| Crystal | Symmetry | Case | Method | Result |
|---|---|---|---|---|
| Si7As5 | P2/m | - | DFT-r2SCAN | energy above competing phases 19 meV/atom |
| Tl₄SrTe₃(310) slab | I4/mcm | - | DFT-r2SCAN | surface energy 0.29 J/m2 |
| Sr₃SnI₂ | C2/m | temperature: 900, bands: hse06, carriers: electrons, doping: 19 | perturbation theory (r2SCAN) | electronic permittivity, as AMSET was given it 7.8 |
| LiNbO3-type ZnGeO3 | R3c | - | DFT-r2SCAN | volume 9.5 Å³/atom |
| Gd₂Mn₂Ni₅Cu₃ | Cmcm | - | DFT-r2SCAN | largest atomic moment 7.17 μB; magnetisation 0.40 T; size of the spin polarisation at Fermi level 43 %; lead of parallel spins over the best other order -94 meV per magnetic atom |
| ordered Hg₀.₅Cd₀.₅S₂ | P2₁/c | - | r2SCAN+rVV10 | volume 21.4 Å³/atom |
| Li₃CaY₁₂O₁₂N₄ | Im3̄m | - | DFT-r2SCAN | net magnetic moment 0.00 μB/atom |
| ZnAlAsSe | R3m | temperature: 300, grain: 20 | DFT-HSE06 | lattice thermal conductivity along c at 300 K by the Boltzmann equation in HSE06 16.11 W/(m K) |